DFT results

Compound; Case; Functional; Remark; Ti 2p3/2 BE (vs. EF, one-point calibration to experiment) [eV]
pristine TiN(100); "surface Ti atom (bonded to H and 5 N; 0.1 Å above the adsorbate-free surface's top heavy atom) beside adsorbed atomic H, coverage 0.86 × 10¹⁴ cm⁻²"; PBEsol ΔSCF on r²SCAN+rVV10 geometries; "its lab check passed, but had no case like this; its calibration, in a metal, may not carry over"; 454.88
clean C54-TiSi₂(001) slab; "surface Ti atom (bonded to 10 Si; 2.2 Å below the surface's top heavy atom; one of 4 alike)"; RPBE ΔSCF on r²SCAN+rVV10 geometries; "its lab check passed, but had no case like this; the thin slab distorts; the surface is metastable, as it has a lower form; its calibration, in a metal, may not carry over"; 453.40